According to r2SCAN meta-GGA, HfZr7C4P [R3m, #160] has an energy of formation of -0.94 eV per atom.
According to r2SCAN meta-GGA, Tl2TeCl4Br2 [I4/mmm, #139] has an energy of formation of -0.91 eV per atom.
At the GAM level, Sn4HgSe5 [I4/mmm, #139] shows an energy of formation of -0.23 eV per atom.
At the r2SCAN meta-GGA level, Hf2SC MAX phase [P6_3/mmc, #194] shows an energy of formation of -1.55 eV per atom.